Simulation summary

| Crystal | Space group | Functional | Result |
|---|---|---|---|
| rhombohedral LaGaO3 | R-3c | r2SCAN shifted to the HSE06 gap | refractive index at long wavelengths 2.07; electronic permittivity 4.27; refractive index at 589 nm 2.10; birefringence at long wavelengths 0.046; birefringence at 589 nm 0.048; Abbe number 43 |
| Na2YSbSe4 | P2/m | r2SCAN+rVV10 shifted to the HSE06 gap | refractive index at long wavelengths 2.86; electronic permittivity 8.18; refractive index at 589 nm 3.35; birefringence at long wavelengths 0.284; birefringence at 589 nm 0.545; onset of direct absorption at 1 per μm 2.08 eV |
| SrZrN₂ | I4₁/amd, tetragonal | r2SCAN shifted to the HSE06 gap | refractive index at long wavelengths 3.16; electronic permittivity 9.98; refractive index at 589 nm 3.01; birefringence at long wavelengths 0.429; birefringence at 589 nm 0.380; onset of direct absorption at 1 per μm 0.77 eV |
| Tl₂NiPu₃O₁₂ | C2/m, monoclinic | r2SCAN shifted to the HSE06 gap | refractive index at long wavelengths 2.36; electronic permittivity 5.59; refractive index at 589 nm 2.70; birefringence at long wavelengths 0.056; birefringence at 589 nm 0.432; onset of direct absorption at 1 per μm 2.15 eV |
| NaPaF₆ | Fm3̄m, cubic | r2SCAN shifted to the HSE06 gap + spin-orbit coupling | refractive index at long wavelengths 1.37; electronic permittivity 1.88; refractive index at 589 nm 1.38; Abbe number 69; onset of direct absorption at 1 per μm 7.23 eV; computed onset above band gap 0.60 eV |
| NaSrAsO₄ | Pnma, orthorhombic | r2SCAN shifted to the HSE06 gap | refractive index at long wavelengths 1.62; electronic permittivity 2.63; refractive index at 589 nm 1.64; birefringence at long wavelengths 0.022; birefringence at 589 nm 0.023; Abbe number 54 |
| La₂GeTe | R3m, rhombohedral | r2SCAN shifted to the HSE06 gap + spin-orbit coupling | refractive index at long wavelengths 4.78; electronic permittivity 22.8; refractive index at 589 nm 3.52; birefringence at long wavelengths 0.724; birefringence at 589 nm 0.294; onset of direct absorption at 1 per μm 0.25 eV |
| RbTl₂PbBr₅ | Immm, orthorhombic | r2SCAN shifted to the HSE06 gap + spin-orbit coupling | refractive index at long wavelengths 2.11; electronic permittivity 4.46; refractive index at 589 nm 2.33; birefringence at long wavelengths 0.119; birefringence at 589 nm 0.148; onset of direct absorption at 1 per μm 2.36 eV |